{"compound": "clean (100) facet of the cubic polymorph of TaN (distorted structure)", "system": "surface Ta atom (bonded to H and 4 N, and to Si of the adsorbate; 0.6 Å below the adsorbate-free surface's top heavy atom) beside reacted SiH3(NiPr2) (split into C6H16NSi (on N and Ta) and H (on Ta)), at a coverage of 0.65/nm²", "method": "PBEsol ΔSCF on r²SCAN+rVV10 geometries", "remark": "its lab check passed, but had no case like this; the thin slab distorts; the surface is metastable, as it has a lower form; the slab is probably too thin, so it may be 0.4 eV off; its calibration, in a metal, may not carry over; other products may be lower", "Ta 4f7/2 binding energy (referenced to the Fermi level, calibrated to one measured line) [eV]": 23.05}